Simulation summary

When Cd2HgTe4Zn in P-42m is calculated with vdW-DF-C09 (remark: doubtful: it includes the strain energy of another functional's geometry), the energy of mixing from ZnHg3Te4 and ZnCd3Te4 in the P-43m structure is -0.417 meV/atom.